Calculated properties

| Compound | Symmetry | Case | Functional | Remark | Result |
|---|---|---|---|---|---|
| copper | Fm-3m | substitutional-interstitial Zn-C pair (Zn on the Cu site), 108-site supercell, pair separation 2.03 Å, 4 common host neighbors, C coordinated by 5 Cu | RPBE on rescaled r²SCAN geometries | not checked against measurements | binding energy (positive for attraction) -0.213 eV |
| single Rh atom on freestanding 1H-MoS2 monolayer with two adjacent S vacancies in the top S layer | - | - | RPBE on r²SCAN+rVV10 geometries | the same calculation in r2SCAN+rVV10 missed its lab check | −ΔE_ads at the most stable site, relative to the free atom 4.13 eV; energy of the transition state for crossing the sheet, with the free atom as zero -0.94 eV; most favourable site energy, adatom on the perfect sheet taken as zero -1.78 eV; energy of the penetration transition state referenced to the adatom on the pristine sheet 1.41 eV |
| one Cu atom on free-standing monolayer 1H-WS2 with one S vacancy in the upper face | - | - | HSE06+rVV10 on r²SCAN+rVV10 geometries | the same calculation in r2SCAN+rVV10 missed its lab check | −ΔE_ads at the most stable site, relative to the free atom 2.84 eV; energy of the transition state for crossing the sheet, with the free atom as zero 2.92 eV; most favourable site energy, adatom on the perfect sheet taken as zero -1.88 eV; energy of the penetration transition state referenced to the adatom on the pristine sheet 3.88 eV |
| single In atom on Se-deficient freestanding monolayer 1T-HfSe2, with a closest pair of Se atoms removed from the top and bottom surfaces | - | - | r²SCAN+rVV10 | this method missed its lab check; the empty opening is metastable | −ΔE_ads at the most stable site, relative to the free atom 2.31 eV; adsorption energy at the most stable site relative to bulk In, negative if more stable than the bulk 0.33 eV; most favourable site energy, adatom on the perfect sheet taken as zero -0.14 eV |
| individual Ti atom on free-standing graphene with a pore-6 defect (six atoms of one ring removed), its 6 edge atoms each decorated with a single F | - | - | HSE06+rVV10 on r²SCAN+rVV10 geometries | the same calculation in r2SCAN+rVV10 missed its lab check; a lower state that displaces an atom of the sheet isn't counted | −ΔE_ads at the most stable site, relative to the free atom 1.64 eV; most favourable site energy, adatom on the perfect sheet taken as zero -0.30 eV |
| one Zn atom on free-standing graphene with a six-atom hole (one ring) whose 6 rim atoms are replaced by O | - | - | RPBE on r²SCAN+rVV10 geometries | the same calculation in r2SCAN+rVV10 missed its lab check | −ΔE_ads at the most stable site, relative to the free atom -0.09 eV; energy of the transition state for crossing the sheet, with the free atom as zero 0.94 eV; most favourable site energy, adatom on the perfect sheet taken as zero 0.00 eV; energy of the penetration transition state referenced to the adatom on the pristine sheet 0.84 eV |
| aluminum | Fm-3m | pair formed by an off-center S_Al substitutional defect and an interstitial N atom, 108-atom host supercell, solutes separated by 4.54 Å, no host atom adjacent to both, 4 aluminum atoms around N and 3 around S | r2SCAN | not checked against measurements; may include binding to the vacancy beside S; may not be converged with the k-mesh | binding energy (positive for attraction) 0.066 eV |
| single Sb atom on a freestanding h-BN monolayer with a tetravacancy made by removing one nitrogen atom and its three nearest neighbours | - | - | rev-vdW-DF2 on r²SCAN+rVV10 geometries | the same calculation in r2SCAN+rVV10 missed its lab check | −ΔE_ads at the most stable site, relative to the free atom 5.80 eV; most favourable site energy, adatom on the perfect sheet taken as zero -5.63 eV |